DFT results

the gas-phase ion-pair formation e⁻ + WF6(NMe3) → WF6⁻ + NMe3⁺ + e⁻ was studied in ωB97M-V//ωB97X-D3(BJ) (remark: not checked against measurements), where its thermodynamic threshold (T = 0 K) equals 5.02 eV.

Within optB88-vdW//rev-vdW-DF2, SiO on tetragonal WSi2(112) with Si termination (remark: the same calculation in rev-vdW-DF2 missed its lab check on binding energies) is found to have a Gibbs adsorption energy within the harmonic approximation at 200 °C and 10 Pa of -1.10 eV, a Gibbs adsorption energy within the harmonic approximation at 300 °C and 10 Pa of -0.86 eV and a Gibbs adsorption energy within the harmonic approximation at 400 °C and 10 Pa of -0.61 eV.

Within transition-state theory on optB88-vdW//r2SCAN+rVV10, the reaction O-H* + Mo(NMe2)4 → O-Mo(NMe2)3* + HNMe2 (Mo(NMe2)4 = tetrakis(dimethylamido)molybdenum) on methyl-functionalized amorphous SiO2 (model of SiOCH) with 2.8 Si-CH3/nm² and 1.4 OH/nm² (1.45 nm² supercell, gas pressure 10 Pa) (remark: r2SCAN+rVV10 missed its lab check on sticking probabilities; one patch of a glass that a learned potential made; the slab may have a lower form) is found to have an Arrhenius parameter E_a for the rate constant from the adsorbed state at 250 °C of 0.05 eV, a log10 of the surface reaction rate constant relative to the adsorbed state, k in s⁻¹, T = 250 °C of 11.6 and a log10 of the reactive sticking coefficient at 250 °C of 0.0.

Pt in Fm-3m (sheared along [-1-12] on (111), cell otherwise free to relax) was studied in r²SCAN (remark: a lower, probably false magnetic state was set aside; past the first instability in r2SCAN), where its length of the most stretched Pt–Pt bond at 7% shear strain equals 2.862 angstrom, its length of the most stretched Pt–Pt bond at 10.5% shear strain equals 2.915 angstrom, its length of the most stretched Pt–Pt bond at 12.2% shear strain equals 2.941 angstrom, its length of the most stretched Pt–Pt bond at 14% shear strain equals 2.967 angstrom, its length of the most stretched Pt–Pt bond at 15.8% shear strain equals 2.995 angstrom and its length of the most stretched Pt–Pt bond at 17.5% shear strain equals 3.024 angstrom.